First-principles data

Ag5AuZn4 (C2/m)
functional: DFT (r2SCAN)
heat of formation: 0.00 eV per atom

Nb6PtC4 (Cmcm)
functional: DFT (r2SCAN)
heat of formation: -0.67 eV per atom

Y4Pd12Cu (Im-3m)
functional: DFT (r2SCAN)
n(Y 4d) per atom summed over filled states: 1.9
occupied Y 4d band centre relative to E_F: -2.80 eV
n(Pd 4d) per atom summed over filled states: 9.4
occupied Pd 4d band centre relative to E_F: -2.76 eV
n(Cu 3d) per atom summed over filled states: 9.7
occupied Cu 3d band centre relative to E_F: -2.38 eV

La5Ga2Ge (I4/mcm)
functional: DFT (r2SCAN)
average volume per atom: 29.5 Å³/atom

CaYPd4 (F-43m)
functional: DFT (r2SCAN)
mean Bader effective charge Q_B of Ca: 1.34 e
mean Bader effective charge Q_B of Y: 1.69 e
mean Bader effective charge Q_B of Pd: -0.76 e

CsEuFeO3 (Cmcm)
functional: r2SCAN+U
magnetic moment on the europium atom: 6.40 Bohr magnetons
magnetic moment on the iron atom: -3.52 Bohr magnetons

MnNbVSe4 (Cm)
functional: DFT (r2SCAN)
log-log slope of magnetic moment versus volume: 0.72
bulk modulus of elasticity: 60.5 GPa

RbCaScBr6 (P-31c)
functional: r2SCAN+rVV10
effective mass of electrons in the (001) plane: 33 m0
electron effective mass along c: 30 m0